Simulation summary

elemental ruthenium (Ru) (space group P6<sub>3</sub>/mmc), hop of a single Pt impurity into an adjacent Ru vacancy, hop length 2.7 Å, hop vector (1, 1, 0) in units of the lattice vectors a, b, c
functional: RPBE
remark: not checked against measurements
energy barrier: 2.03 eV